DFT results

* Ag at the Σ9 (114)[1-10] symmetric tilt grain boundary in bcc Mo, one solute atom per 0.84 nm²: RPBE (remark: only its sign in r2SCAN was checked against measurements) Rice-Wang change in cleavage work per impurity atom (negative when embrittling), impurity at its minimum-energy site on either cleaved surface -1.32 eV
* C at the Σ5 (001) twist GB in fcc Cu, areal solute density 1/0.64 nm⁻²: r²SCAN (remark: only its sign was checked against measurements) Rice-Wang change in cleavage work per impurity atom (negative when embrittling), impurity at its minimum-energy site on either cleaved surface -0.30 eV, change in work of separation per unit area (solute at its most stable site on either fracture surface) -0.08 J/m2
* interfacial Mg in the Cu(111)/Ti-TiN(111) coincidence interface (Ti-terminated TiN), Γ = 1/0.66 atoms/nm², 4:3 interface supercell, twisted by 30°, TiN lattice strained -2.4% and -2.4%: RPBE (remark: the same calculation in r2SCAN missed its lab check; an idealized interface, with no sites tried inside the TiN; the conductor would break within itself first) Rice-Wang change in cleavage work per impurity atom (negative when embrittling), impurity left on the TiN side of the cleaved interface -0.04 eV
* Zn solute at the Σ5(210)[001] STGB in fcc Rh, areal solute density 1/0.81 nm⁻²: r²SCAN (remark: only its sign was checked against measurements; the host has moments that may be an artifact) Rice-Wang change in cleavage work per impurity atom (negative when embrittling), impurity at its minimum-energy site on either cleaved surface -0.67 eV, change in work of separation per unit area (solute at its most stable site on either fracture surface) -0.13 J/m2
* S substituting for Sc at the Σ3 (112)[1-10] symmetric tilt grain boundary in L1_2 Al3Sc, areal solute density 1/1.64 nm⁻²: RPBE (remark: not checked against measurements; the cut leaves faces that lie above the crystal's plain ones) Rice-Wang change in cleavage work per impurity atom (negative when embrittling), impurity at its minimum-energy site on either cleaved surface -1.65 eV
* W at the [1-100](11-23) STGB in hcp Ru (tilt axis [1-100], boundary plane (11-23)), areal solute density 1/0.83 nm⁻²: RPBE (remark: only its sign in r2SCAN was checked against measurements) Rice-Wang change in cleavage work per impurity atom (negative when embrittling), impurity at its minimum-energy site on either cleaved surface -0.02 eV
* N_i at the (131) twin in C54 TiSi2, 0.73 nm² of boundary area per solute atom, cell axes in order of increasing length a, b, c: RPBE (remark: not checked against measurements) Rice-Wang change in cleavage work per impurity atom (negative when embrittling), impurity at its minimum-energy site on either cleaved surface -1.22 eV
* Mn segregant at the Ta-terminated Mo(110)/WC-type TaN(0001) coincidence interface, Γ = 1/1.05 atoms/nm², 15:14 interface supercell, twisted by 0.4°, TaN lattice strained 1.4% and -0.7%: RPBE (remark: the same calculation in r2SCAN missed its lab check; an idealized interface, with no sites tried inside the TaN) change in Griffith work of interfacial separation per solute atom (Rice-Wang, negative if embrittling), solute on the molybdenum fracture surface -0.36 eV
* S substituting for Ni at the Σ3 (111)[1-10] symmetric tilt grain boundary in CsCl-type NiAl, one solute atom per 0.57 nm²: RPBE (remark: not checked against measurements) Rice-Wang change in cleavage work per impurity atom (negative when embrittling), impurity at its minimum-energy site on either cleaved surface -2.94 eV
* F in the symmetric tilt Σ3(112)/[1-10] GB of fcc Ir, areal solute density 1/0.72 nm⁻²: RPBE (remark: only its sign in r2SCAN was checked against measurements) Rice-Wang change in cleavage work per impurity atom (negative when embrittling), impurity at its minimum-energy site on either cleaved surface -3.59 eV
* substitutional Cu at the Ir site of the Σ5 (310)[001] symmetric tilt grain boundary in CsCl-type IrAl, areal solute density 1/0.85 nm⁻²: r²SCAN (remark: not checked against measurements) Rice-Wang change in cleavage work per impurity atom (negative when embrittling), impurity at its minimum-energy site on either cleaved surface -0.20 eV, change in work of separation per unit area (solute at its most stable site on either fracture surface) -0.04 J/m2, free surface segregation energy E_seg (bulk IrAl substitutional reference, solute in its lowest-energy site on either fracture surface, exothermic negative) -0.64 eV
* interstitial nitrogen at the Σ3 (111)[1-10] symmetric tilt GB in RuAl (CsCl structure type), areal solute density 1/0.62 nm⁻²: r²SCAN (remark: not checked against measurements; the fracture surfaces are metastable) Rice-Wang change in cleavage work per impurity atom (negative when embrittling), impurity at its minimum-energy site on either cleaved surface -1.51 eV, change in work of separation per unit area (solute at its most stable site on either fracture surface) -0.39 J/m2, segregation energy at the free surface for the solute in its preferred site on either fracture surface, zero at an interstitial site in bulk RuAl (negative = segregates) -1.27 eV
* W at the coincidence interface of Cu(111) with β-Si3N4(0001), one solute atom per 0.50 nm², matched at 9:1 surface cells, rotated by 0°, Si3N4 strained by -0.3% and -0.3%: RPBE (remark: the same calculation in r2SCAN missed its lab check; an idealized interface, with no sites tried inside the Si3N4; the conductor would break within itself first; the fracture surfaces are metastable) change in Griffith work of interfacial separation per solute atom (Rice-Wang, negative if embrittling), solute on the copper fracture surface 0.70 eV
* interstitial C at the coincidence interface of tetragonal WSi2(110) with Si-terminated 3C-SiC(111), one solute atom per 0.71 nm², matched at 4:9 surface cells, rotated by 0.2°, SiC strained by -1.7% and -2.5%: PBEsol (remark: the same calculation in r2SCAN missed its lab check; an idealized interface, with no sites tried inside the SiC; includes a transfer of charge that parted faces wouldn't have) Rice-Wang change in cleavage work per impurity atom (negative when embrittling), impurity left on the SiC side of the cleaved interface -0.44 eV
* interstitial C at the (101)[010] symmetric tilt grain boundary in θ-CuAl2, areal solute density 1/0.92 nm⁻²: RPBE (remark: not checked against measurements; a lower structure of the clean boundary exists) Rice-Wang change in cleavage work per impurity atom (negative when embrittling), impurity at its minimum-energy site on either cleaved surface 0.49 eV
* N in an interstitial site at the (011) twin boundary of MnP-structured NiSi, areal solute density 1/0.66 nm⁻²: RPBE (remark: not checked against measurements) free-surface minus interface segregation energy per solute atom (Rice-Wang, negative = embrittling), with the solute at its as-cleaved surface site -1.65 eV
* interstitial N at the metastable form of the coincidence interface of Si-terminated NiSi2(111) with N-terminated TiN(111), Γ = 1/0.88 atoms/nm², 7:12 interface supercell, twisted by 10.9°, TiN lattice strained -2.8% and -2.8%: RPBE (remark: the same calculation in r2SCAN missed its lab check; an idealized interface, with no sites tried inside the TiN; the clean interface may be only metastable; the conductor would break within itself first; the fracture surfaces are metastable) Rice-Wang change in cleavage work per impurity atom (negative when embrittling), impurity left on the NiSi2 side of the cleaved interface -0.37 eV
* Re at the Mo(110)/β-Si3N4(0001) coincidence interface, Γ = 1/1.05 atoms/nm², 15:2 interface supercell, twisted by 19.5°, Si3N4 lattice strained 3.6% and 1.5%: PBEsol (remark: the same calculation in r2SCAN missed its lab check; an idealized interface, with no sites tried inside the Si3N4; the fracture surfaces are metastable) change in Griffith work of interfacial separation per solute atom (Rice-Wang, negative if embrittling), solute on the molybdenum fracture surface 0.42 eV
* arsenic substituting for silicon at the (211) twin boundary in C11b WSi2, areal solute density 1/0.85 nm⁻²: PBEsol (remark: not checked against measurements) Rice-Wang change in cleavage work per impurity atom (negative when embrittling), impurity at its minimum-energy site on either cleaved surface -1.24 eV